Compound & System & Functional & Remark & ¹⁷O quadrupole coupling C_Q (eQV_zz/h) [MHz] \\
\hline
amorphous Ga-Zn oxide (Ga:Zn = 1:5) & O atom (bonded to 1 Ga and 3 Zn; 3.25 Å from the defect) at interstitial H (charge +1; as a hydroxyl; nearest metals Ga at 2.4 Å, Zn at 2.4 Å, Zn at 2.5 Å, Ga at 2.6 Å and Zn at 2.7 Å) & HSE06 on r²SCAN geometries & such values missed their lab check; a learned potential made the glass & -3.03 \\